First-principles data

| crystal | symmetry | method | result |
|---|---|---|---|
| Rh10SiGe5 | Pm | r²SCAN | density of states within about 0.4 eV of the Fermi energy 0.497 states/eV per atom |
| Hg3Sc2Sb4 | P-43m | revTPSS | mh* (harmonic average over directions) 0.121 m_e |